Computed values

## LiBa2Sr2B3N6 (Fmmm)
PET-OMAD-S (machine-learned potential) results
formation energy: -1.1 eV per atom

## MgTi2Nb intermetallic (P4/mmm)
GGA-PBEsol results
density of states N(E) averaged over approximately E_F ± 0.2 eV: 1.223 states/eV per atom
⟨v_F⟩: 2.726 10⁵ m/s

## Sr2AgAuBi2 intermetallic (P-4m2)
r²SCAN+rVV10 results
average volume per atom: 30 Å3/atom

## Hf3In5 intermetallic (Cmmm)
OFR2 results
remark: doubtful: it includes the strain energy of another functional's geometry
formation energy: -0.2 eV per atom

## Hf6CuZn5 intermetallic (C2/m), neutral hafnium on the zinc site (site 3 of 3), 24-atom cell
r²SCAN results
density of states N(E) averaged over approximately E_F ± 0.4 eV: 0.870 states/eV per atom

## Sc4RuInGa2 intermetallic (R-3m), neutral ruthenium vacancy, 32-atom cell, from the pure elements
r²SCAN results
energy of formation: 1.4 eV

## RhIn2 (Fm-3m)
DFT-LDA results
bulk modulus B_0: 119 GPa

## MgAg5Ga6 (C2/m), (010) surface, 13.2 Å film
HISS results
vacuum work function: 4.4 eV

## TaNbCAs (P-6m2), Si substituting for As (next to 6 Nb), 1 in 8
r²SCAN+rVV10 results
substitution energy: 0.6 eV

## YZn2Ga (P63/mmc)
r²SCAN-L results
remark: doubtful: it includes the strain energy of another functional's geometry
formation energy: -0.4 eV per atom

## Cs2H2Hg3OI8 (P1), gallium-for-mercury substitution (4-fold site), 1 in 6
HSE results
remark: doubtful: this method may have relaxed the cell to another structure than the given one
calculated largest energy gap near the Fermi level: 2.289 eV

## ordered Ta0.2Nb0.8Mo(110) (P4/mmm), 4.5 Å film
GGA-PBEsol results
calculated band gap E_g: 0.0 eV

## titanium vanadium molybdenum carbide Ti2VMoC4 (R3m)
MACE-MPA-0 (machine-learned potential) results
average volume per atom: 10 Å3/atom

## magnesium hafnium nitride MgHf4N5 (I4/m), neutral hafnium vacancy, 30-atom cell, from the pure elements
GGA-PBEsol results
energy of formation: 3.4 eV

## RbNaHg2Br6 (R-3), (11-20) surface, 3.6 Å film
r²SCAN results
remark: doubtful: it includes the strain energy of another functional's geometry
surface energy per unit area: 0.1 J m⁻²

## Sc6GeS5 (C2/m), (010) surface, 16.5 Å film
r²SCAN results
vacuum work function: 2.9 eV

## Al2NP(110) (Pmc21), 6.0 Å film
r²SCAN+D3(BJ)-ATM results
surface energy per unit area: 1.1 J m⁻²

## LaY2Ni4Zn2 intermetallic (C2/m)
GGA-PBEsol results
formation energy: -0.4 eV per atom

## ordered PbS0.25Te0.5Se0.25 (I4/mmm)
GFN1-xTB (tight binding) results
average volume per atom: 27 Å3/atom

## Ti5WRu6, (001) film, about 13 Å thick ({110} on the underlying cubic axes), with Rh for the outermost Ru
HSE results
calculated band gap E_g: 0.0 eV

## calcium zirconium oxide Ca2ZrO4 (Pbam), phosphorus-for-oxygen substitution (5-fold site), 1 in 16
BEEF-vdW results
total spin magnetic moment of the cell: 0.997 μB
highest spin magnetic moment among all atomic sites: 0.312 μB

## 1T-silicon ditelluride, sodium-for-silicon substitution, 1 in 9
OFR2 results
density of states N(E) averaged over approximately E_F ± 0.4 eV: 0.479 states/eV per atom

## Hf2Rh2Au intermetallic (P4/mbm), (100) slab, 11.0 Å film
optB88-vdW results
remark: doubtful: it includes the strain energy of another functional's geometry
surface energy per unit area: 2.0 J m⁻²

## Zn3SSeTe (Imm2)
HSE results
average volume per atom: 24 Å3/atom

## IrPd2Sn4 intermetallic, thin (10-11)-oriented layer, about 11 Å thick (on the ordered crystal's own axes), with Pb for the outermost Sn
DFT-LDA results
density of states N(E) averaged over approximately E_F ± 0.2 eV: 0.486 states/eV per atom

## W3Al8 intermetallic (C2/m), (100) slab, 4.5 Å film
HSE03 results
remark: doubtful: it includes the strain energy of another functional's geometry
surface energy per unit area: 2.3 J m⁻²

## La4SnSb2 (I-42d)
TASK results
density of states N(E) averaged over approximately E_F ± 0.4 eV: 0.826 states/eV per atom

## magnesium yttrium nitride MgY3N (Pm-3m), neutral magnesium on the yttrium site, 40-atom cell
r²SCAN results
average nearest-neighbor outward relaxation at the defect site: 0.045 Å
largest host-atom relaxation distance: 0.050 Å

## CoNiCuAl intermetallic (F-43m), (110) slab, 4.0 Å film
GGA-PBEsol results
density of states N(E) averaged over approximately E_F ± 0.2 eV: 1.217 states/eV per atom
spin polarisation near the Fermi level: -62.33 %
highest spin magnetic moment among all atomic sites: 1.146 μB

## indium lead iodide InPb2I5 (Fmmm), zinc-for-indium substitution, 1 in 4
r²SCAN results
total spin magnetic moment of the cell: 1 μB
highest spin magnetic moment among all atomic sites: 0.590 μB

## MnAu8Cu2 intermetallic, thin (110)-oriented layer, about 8 Å thick (on the ordered crystal's own axes), with Pd for the outermost Au
WC results
calculated band gap E_g: 0.0 eV

## Ti3MnCo4 intermetallic (Im-3m)
PET-OMat-S (machine-learned potential) results
bulk modulus B_0: 150 GPa